First-principles data

Compound & System & Functional & Remark & Result \\
\hline
amorphous MoO3 with 4.1 OH per nm² (a model of molybdenum's native oxide) & bis(ethylcyclopentadienyl)ruthenium adsorbed on a full inhibitor layer of aniline (bound by aniline + OH* → C6H6N* + H2O; 2.7 per nm²), less one molecule per cell,, 1.46 nm² cell & transition-state theory on optB88-vdW//r2SCAN+rVV10 & not checked against measurements; one patch of a glass that a learned potential made; with estimated vibrations & Arrhenius activation energy of molecular desorption at 250 °C 1.14 eV; 150 °C rate constant for desorption as the intact molecule, as log10(k/s⁻¹) 4.7; 250 °C rate constant for desorption as the intact molecule, as log10(k/s⁻¹) 7.3; 350 °C rate constant for desorption as the intact molecule, as log10(k/s⁻¹) 9.0 \\
a-HfO$_2$ (6.7 OH/nm²) & diethylzinc adsorbed on a full inhibitor layer of (dimethylamino)trimethylsilane (bound by SiMe3(NMe2) + H* → SiC3H9* + C2H7N; 2.5 per nm²), in-plane cell area 1.19 nm² & transition-state theory on optB88-vdW//r2SCAN+rVV10 & not checked against measurements; one patch of a glass that a learned potential made; with estimated vibrations & Arrhenius activation energy of molecular desorption at 250 °C 0.60 eV; 150 °C rate constant for desorption as the intact molecule, as log10(k/s⁻¹) 9.8; 250 °C rate constant for desorption as the intact molecule, as log10(k/s⁻¹) 11.2; 350 °C rate constant for desorption as the intact molecule, as log10(k/s⁻¹) 12.1 \\
clean Mo(110) surface & MoCl5 adsorbed on a full inhibitor layer of benzenethiol (bound by PhSH → C6H5S* + ½ H2; 2.0 per nm²), less one molecule per cell,, in-plane cell area 1.54 nm² & transition-state theory on rev-vdW-DF2//r2SCAN+rVV10 & not checked against measurements; its electronic state is in doubt; with estimated vibrations & Arrhenius activation energy of molecular desorption at 400 °C 6.34 eV; 250 °C rate constant for desorption as the intact molecule, as log10(k/s⁻¹) -43.1; 400 °C rate constant for desorption as the intact molecule, as log10(k/s⁻¹) -29.4; 550 °C rate constant for desorption as the intact molecule, as log10(k/s⁻¹) -20.8 \\
clean Cu(110) surface & HfCl4 adsorbed on a full inhibitor layer of (dimethylamino)trimethylsilane (bound by SiMe3(NMe2) → SiC5H14N* + ½ H2; 1.9 per nm²), in-plane cell area 1.08 nm² & transition-state theory on rev-vdW-DF2//r2SCAN+rVV10 & not checked against measurements; with estimated vibrations & Arrhenius activation energy of molecular desorption at 250 °C 0.71 eV; 150 °C rate constant for desorption as the intact molecule, as log10(k/s⁻¹) 8.8; 250 °C rate constant for desorption as the intact molecule, as log10(k/s⁻¹) 10.4; 350 °C rate constant for desorption as the intact molecule, as log10(k/s⁻¹) 11.5 \\
NH-terminated TiN(111) (a full NH monolayer on the sites of the next N layer) & bis(cyclopentadienyl)ruthenium adsorbed, in-plane cell area 0.93 nm² & transition-state theory on rev-vdW-DF2//r2SCAN+rVV10 & not checked against measurements & Arrhenius activation energy of molecular desorption at 250 °C 0.42 eV; 150 °C rate constant for desorption as the intact molecule, as log10(k/s⁻¹) 11.5; 250 °C rate constant for desorption as the intact molecule, as log10(k/s⁻¹) 12.5; 350 °C rate constant for desorption as the intact molecule, as log10(k/s⁻¹) 13.1 \\
clean Ru(0001) surface & H2 adsorbed on a full inhibitor layer of diethyl sulfide (bound by Et2S → C2H5S* + C2H5*; 2.5 per nm²), in-plane cell area 1.57 nm² & transition-state theory on rev-vdW-DF2//r2SCAN+rVV10 & r2SCAN+rVV10 missed its lab check on layers' densities and losses; a bond of the adsorbed molecule is much longer than in the gas; the reference surface relaxed to a lower form & Arrhenius activation energy of molecular desorption at 250 °C 0.35 eV; 150 °C rate constant for desorption as the intact molecule, as log10(k/s⁻¹) 10.4; 250 °C rate constant for desorption as the intact molecule, as log10(k/s⁻¹) 11.2; 350 °C rate constant for desorption as the intact molecule, as log10(k/s⁻¹) 11.7; 450 °C rate constant for desorption as the intact molecule, as log10(k/s⁻¹) 12.1 \\
methylated amorphous SiO2 (a model of SiOCH), with 2.8 Si-CH3 and 1.4 OH per nm², carrying the product of O-H* + Ru(dmpd)2 → O-Ru(dmpd)* + Hdmpd & H2 adsorbed, in-plane cell area 1.45 nm² & transition-state theory on HSE06-D3(BJ)//r2SCAN+rVV10 & not checked against measurements; one patch of a glass that a learned potential made; the precursor's own reaction is doubtful; the slab may have a lower form & Arrhenius activation energy of molecular desorption at 250 °C 0.44 eV; 150 °C rate constant for desorption as the intact molecule, as log10(k/s⁻¹) 10.1; 250 °C rate constant for desorption as the intact molecule, as log10(k/s⁻¹) 11.1; 350 °C rate constant for desorption as the intact molecule, as log10(k/s⁻¹) 11.8; 450 °C rate constant for desorption as the intact molecule, as log10(k/s⁻¹) 12.3 \\
fully OH-covered 4H-SiC(0001) with one OH on each top Si site & methoxo(methyl)bis(methylcyclopentadienyl)hafnium adsorbed, in-plane cell area 0.98 nm² & transition-state theory on optB88-vdW//r2SCAN+rVV10 & not checked against measurements; on the hexagonally stacked one of this polytype's two terraces & Arrhenius activation energy of molecular desorption at 250 °C 0.91 eV; 150 °C rate constant for desorption as the intact molecule, as log10(k/s⁻¹) 7.8; 250 °C rate constant for desorption as the intact molecule, as log10(k/s⁻¹) 9.9; 350 °C rate constant for desorption as the intact molecule, as log10(k/s⁻¹) 11.3; 450 °C rate constant for desorption as the intact molecule, as log10(k/s⁻¹) 12.3 \\
amorphous Si3N4 with 4.3 NH2 and 4.3 NH per nm² & tricarbonyl(trimethylenemethane)ruthenium adsorbed on a full inhibitor layer of pinacolborane (bound by HBpin + H* → BC6H12O2* + H2; 1.7 per nm²), less one molecule per cell,, 1.16 nm² cell & transition-state theory on HSE06-D3(BJ)//r2SCAN+rVV10 & not checked against measurements; one patch of a glass that a learned potential made; the slab has a lower form; with estimated vibrations & Arrhenius activation energy of molecular desorption at 250 °C 0.77 eV; 150 °C rate constant for desorption as the intact molecule, as log10(k/s⁻¹) 8.4; 250 °C rate constant for desorption as the intact molecule, as log10(k/s⁻¹) 10.2; 350 °C rate constant for desorption as the intact molecule, as log10(k/s⁻¹) 11.3 \\
bare W(110) & tetrakis(dimethylamido)hafnium adsorbed on a full inhibitor layer of phenylphosphonic acid (bound by PhPO3H2 → PC6H6O3* + ½ H2; 2.0 per nm²), 1.48 nm² cell & transition-state theory on r2SCAN+rVV10 & not checked against measurements; with estimated vibrations & Arrhenius activation energy of molecular desorption at 250 °C 0.91 eV; log10 of the frequency factor for molecular desorption in s⁻¹ at 250 °C 19.1; 150 °C rate constant for desorption as the intact molecule, as log10(k/s⁻¹) 8.2; 250 °C rate constant for desorption as the intact molecule, as log10(k/s⁻¹) 10.3; 350 °C rate constant for desorption as the intact molecule, as log10(k/s⁻¹) 11.7 \\
rutile SnO$_2$(110) with 4.7 nm⁻² terminal OH and 4.7 nm⁻² bridging OH & MoO2Cl2 adsorbed, in-plane cell area 1.29 nm² & transition-state theory on ωB97M-V//r2SCAN+rVV10 & not checked against measurements; sensitive to the slab's thickness & Arrhenius activation energy of molecular desorption at 250 °C 0.99 eV; 150 °C rate constant for desorption as the intact molecule, as log10(k/s⁻¹) 5.9; 250 °C rate constant for desorption as the intact molecule, as log10(k/s⁻¹) 8.2; 350 °C rate constant for desorption as the intact molecule, as log10(k/s⁻¹) 9.7; 450 °C rate constant for desorption as the intact molecule, as log10(k/s⁻¹) 10.7 \\
clean distorted cubic-phase TaN(100) & pentakis(dimethylamido)tantalum adsorbed on a full inhibitor layer of acetic acid (bound by AcOH → C2H3O2* + ½ H2; 5.2 per nm²), less one molecule per cell,, in-plane cell area 1.54 nm² & transition-state theory on rev-vdW-DF2//r2SCAN+rVV10 & not checked against measurements; its electronic state is in doubt; the ideal slab's distortion is peculiar to this cell; with estimated vibrations & Arrhenius activation energy of molecular desorption at 250 °C 0.81 eV; 150 °C rate constant for desorption as the intact molecule, as log10(k/s⁻¹) 10.0; 250 °C rate constant for desorption as the intact molecule, as log10(k/s⁻¹) 11.8; 350 °C rate constant for desorption as the intact molecule, as log10(k/s⁻¹) 13.1 \\